Calculations on Pd_Rh at the (110) APB in AlRh (Pm-3m) (with a shift of 1/2[1-11], after sliding sideways from the ideal structure) with PBEsol on r2SCAN geometries (remark: not checked against measurements) yield a segregation energy (on the site nearest the fault plane, negative if bound) of -0.668 eV. Calculations on a Cl atom (in Cl3MoO; bonded to Mo, and to 2 Cu of the surface) of the adsorbed product of the step MoOCl4 → MoOCl3* + Cl* on bare Cu(111) slab (coverage 1.14 per nm²) with r2SCAN on r2SCAN+rVV10 geometries (remark: may be in another magnetic state; the product may have lower forms) yield a Bader charge of Cl (ground state) of -0.56 e, a Bader charge of Cl (with the core hole, counting its charge) of -0.04 e and an adsorbate's gain of Bader electrons with the core hole (which overstates the charge transfer) of 0.67. With r2SCAN+rVV10//rev-vdW-DF2, we obtain for atomic C adsorbed on Si-terminated ZrSi2(021) (axes c < a < b) (remark: the same calculation in rev-vdW-DF2 missed its lab check) a formation energy (against CH4(g) and H2(g)) of 1.46 eV. With scalar-relativistic r2SCAN, we obtain for an isolated pair of neutral Na and Si atoms (lowest electronic state found, spin-unrestricted) a net number of unpaired spins (0.8 Å apart) of 3, a net number of unpaired spins (0.9 Å apart) of 3, a net number of unpaired spins (1 Å apart) of 3, a net number of unpaired spins (1.1 Å apart) of 3, a net number of unpaired spins (1.2 Å apart) of 3 and a net number of unpaired spins (1.3 Å apart) of 3. Calculations on the reaction Si-H + H2O → Si-OH + H2 of one molecule with one Si-H bond in amorphous silicon nitride with 20 at.% incorporated H (SiN:H, simulated as Si44N62H26) (at one 1.48 Å bond picked for a low product, with the attacked Si bonded to 1 H and 3 N, and the leaving H to 1 Si, at the transition state) with r2SCAN+rVV10 (remark: the glass is a bond-switching model) yield an imaginary wavenumber with the rest of the glass held still of 1082 cm-1, a distance from the attacked Si to the leaving H of 1.73 Å, a distance from the attacked Si to the molecule's O of 1.97 Å, a distance from the molecule's O to the transferred H of 1.22 Å and a distance from the leaving H to the transferred H of 1.01 Å. With RPBE at r2SCAN's lattice, we obtain for C on Si's site next to interstitial C in diamond cubic Si (Fd-3m) (charge 0, D2d symmetry, local vibrational mode: the 2nd highest of 3, 2-fold degenerate) (remark: the ground state's spin is unsure) a harmonic wavenumber (64-site cell, one k-point) of 741 cm-1. With r2SCAN+rVV10, we obtain for rock salt-type GaN:Ca,Ta (33.3% Ca, 16.7% Ta, relative to all cations) (stress-free, one quasi-random Ga24Ca16Ta8N48 cell) an effective coordination number of Ga of 4.3, a mean bond length of Ga of 2.042 Å, an effective coordination number of Ta of 4.8, a mean bond length of Ta of 2.058 Å, an effective coordination number of Ca of 5.5 and a mean bond length of Ca of 2.414 Å. With rev-vdW-DF2, we obtain for CH3O adlayer on the Si-terminated CoSi2 (111) facet (1.12 nm² cell) (remark: not checked against measurements; lies above a mixture of thinner and denser layers in rev-vdW-DF2) a mean formation energy per adsorbate (3.6 per nm², against CH4(g), H2O(g) and H2(g)) of 0.19 eV and a mean formation energy per adsorbate (5.4 per nm², against CH4(g), H2O(g) and H2(g)) of 0.15 eV. With harmonic transition-state theory on RPBE//rev-vdW-DF2, we obtain for the Langmuir-Hinshelwood step hfac* + HCOOH* → Hhfac* + HCOO* on Ir(111) (Hhfac: hexafluoroacetylacetone (enol), hfac: hexafluoroacetylacetonate) (remark: a lower minimum lies just before the saddle) a log10 of the forward rate constant in s⁻¹ (200 °C, per site at unit coverages) of 13.0, a log10 of the forward rate constant in s⁻¹ (300 °C, per site at unit coverages) of 13.1 and a log10 of the forward rate constant in s⁻¹ (400 °C, per site at unit coverages) of 13.1. With rev-vdW-DF2, we obtain for the band of the symmetric C-H stretch of CH2 bonded to C and Si (one mode per cell) at the reacting site after the step O-H* + Si(nPr)(OMe)3 → O-Si(nPr)(OMe)2* + MeOH on (101) surface of α-cristobalite SiO2 with 4.9 Q³ silanols/nm² (1.6 nm² cell) (remark: not checked against measurements; the product may have lower forms) an infrared intensity (per cell, field normal to the surface) of 3.8 km/mol. With PBE0-D3(BJ)//ωB97X-D3(BJ), we obtain for the gas-phase dissociative ionization e⁻ + Ta(OMe) → Ta + OCH3⁺ (rearranged) + 2 e⁻ (remark: not checked against measurements; includes a large, rough spin-orbit shift; an atom's spin-orbit lowering may be too small) a thermochemical threshold energy at 0 K of 11.63 eV. Calculations on a short-circuited SrMoO3/PbTiO3/SrMoO3 (001) capacitor with a tetragonal P4mm film and SrO-terminated electrodes (17 cation planes thick, ending in TiO2, cubic perovskite SrMoO3 strained to fit the film, abrupt single-domain model) with PBEsol on r2SCAN+rVV10 geometries (remark: not checked against measurements; sensitive to the k-mesh; carriers spilled into the film in r2SCAN+rVV10, so barriers and fields reflect a pinned band edge, not the interface) yield an out-of-plane electric field in the film (negative if it opposes the polarization) of -3.0 MV/cm. With r2SCAN, we obtain for an O atom (bonded to 2 In and 1 Ga; 3.42 Å from the defect) (the higher in shift of 2 such) at interstitial H (charge +1; as a hydroxyl; nearest metals In at 2.5 Å, In at 2.7 Å, In at 2.7 Å, Ga at 2.8 Å and Ga at 2.9 Å) in amorphous InGaO_x (In/Ga = 3/1) (remark: not checked against measurements; a learned potential made the glass; includes a lasting rearrangement of the glass; without the cell's charged background, about 0.2 eV higher per unit of positive charge; with the core hole its sign may differ) an initial-state O 1s binding-energy shift (relative to its element's mean in the defect-free film) of 0.14 eV and an initial-state O 1s binding-energy shift (relative to the same atom without the defect) of -0.12 eV. With RPBE//rev-vdW-DF2, we obtain for the reaction Al(N(CH3)2)2(Me-amd)* → Al(N(CH3)2)(Me-amd)* + N(CH3)2* on Al-terminated RuAl(100) (Me-amd: N,N'-dimethylacetamidinate) (remark: this method puts whole depositions too far uphill) a reaction energy (each species adsorbed separately) of 0.38 eV. With ωB97X-D3(BJ), we obtain for gaseous CrO2Cl(NH2)⁻ (doublet, anion of: amidochlorodioxochromium) a Hirshfeld charge on the Cr atom of 0.56 e, a Hirshfeld charge on each O atom of -0.44 e, a Hirshfeld charge on the Cl atom of -0.38 e, a Hirshfeld charge on the amido ligand of -0.29 e, a Hirshfeld spin population on the Cr atom of 1.01 and a Hirshfeld spin population on each O atom of -0.03. With DD-RSH-CAM, we obtain for the point defect Nb_Mg in MgO an emission width at 300 K (electron capture at charge +3) of 0.87 eV. Calculations on an O atom (bonded to 2 Ga and 2 Zn at 1.88 to 2.07 Å) in amorphous multicomponent oxide with In, Ga and Zn cations in a mole ratio of 1:4:1 (defect-free, quenched sample 2) with HSE06 on r2SCAN geometries (remark: such values missed their lab check; a learned potential made the glass) yield a quadrupole coupling C_Q of ¹⁷O of -3.06 MHz. Calculations on Ti(N(CH3)2)2Cl2* + AlH(CH3)2* → Ti(N(CH3)2)2Cl* + AlH(CH3)2Cl* on the Al-terminated γ-TiAl(110) surface with harmonic transition-state theory on r2SCAN+rVV10//rev-vdW-DF2 (remark: the same calculation in rev-vdW-DF2 missed its lab check on barriers; a bond is so stretched that an adsorbate may be little more than its pieces; the saddle is only one stage's, and another may be higher; DFT didn't follow the whole path; the slab's lower magnetic state isn't used) yield a log10 of the backward rate constant in s⁻¹ (300 °C, per site at unit coverages) of 3.9. With rev-vdW-DF2//r2SCAN+rVV10, we obtain for the reaction [C4H7O]* + Mo(PhEt)2 → [C4H7O]Mo(PhEt)* + PhEt (Mo(PhEt)2 = bis(ethylbenzene)molybdenum) at a full inhibitor layer of butanal (bound by butanal → C4H7O* + ½ H2; 5.9 per nm²) on Mo(110) (clean surface) (1.54 nm² cell) (remark: not checked against measurements; a product has no bond to the surface, and might desorb; the separated products may be too high) a reaction energy (from the separated reactants to the separated products) of 1.99 eV. With r2SCAN+rVV10, we obtain for the reaction B-O + NH3 → B-NH2 + H-O of one molecule with one B-O bond in borophosphosilicate glass with three B and two P to 14 Si (modelled as Si28B6P4O75) (mean over 3 typical bonds) (remark: barely checked against measurements; the glass is a bond-switching model; probably about 0.2 eV too low, to judge by coupled cluster on molecules; at some sites it includes the molecule's move from another atom, where it may react more easily) an activation barrier (from the molecule's lowest state beside the bond) of 1.72 eV. Calculations on an O atom (bonded to 2 In, 1 Ga and 1 Zn at 1.83 to 2.63 Å) in a-InGaZnO4 at a low density of 5.24 g/cm³ (defect-free, quenched sample 2) with LAK on r2SCAN geometries (remark: such values missed their lab check; a learned potential made the glass) yield a quadrupole coupling C_Q of ¹⁷O of 3.97 MHz. With HSE06, we obtain for the point defect In_Hf in ZrHfO4 (P-1) (an ordered alloy) a distance from the In atom to its nearest neighbour, O (charge +2) of 2.07 Å, a displacement of the In atom from the lattice site (charge +2) of 0.29 Å, a distance from the In atom to its nearest neighbour, O (charge +1) of 2.08 Å, a displacement of the In atom from the lattice site (charge +1) of 0.22 Å, a distance from the In atom to its nearest neighbour, O (charge -1) of 2.10 Å and a displacement of the In atom from the lattice site (charge -1) of 0.05 Å. Calculations on a T-phase (P4mm) PbTiO3 (001) layer between two grounded Pt (001) contacts (17 cation planes thick, ending in TiO2, fcc Pt strained to fit the film, abrupt single-domain model, with Hf in place of all the outermost cations at its top interface, polarized toward the top interface) with TASK on r2SCAN+rVV10 geometries (remark: not checked against measurements) yield a shift of the top interface's electron barrier from the stoichiometric interface's of 1.47 eV. With r2SCAN+rVV10, we obtain for a C atom (bonded to 3 H and C; one of 2 alike) of intact adsorbed AlMe2(OiPr) on a-HfO2 with OH coverage of 6.7 nm⁻² (coverage 0.84 per nm²) (remark: one small patch, and a learned potential made the glass) a bond length C-H of 1.09 Å, a bond length C-C of 1.52 Å and a height above the adsorbate-free surface's top heavy atom of -0.5 Å.